Computed values

Formula  Space group  System  Functional  Closest lead–nitrogen distance, charge state +1 [Å]  Magnitude of the Pb displacement from its lattice site for defect charge +1 [Å]  Closest lead–nitrogen distance, charge state 0 [Å]  Magnitude of the Pb displacement from its lattice site for defect charge 0 [Å]  Closest lead–nitrogen distance, charge state -1 [Å]  Magnitude of the Pb displacement from its lattice site for defect charge -1 [Å]
YAl3N4  Cm  Pb on Al's site, an ordered alloy, on the 2a site with 4 N neighbours at a mean 1.96 Å  DD-RSH-CAM  2.16  0.06  2.24  0.10  2.29  0.11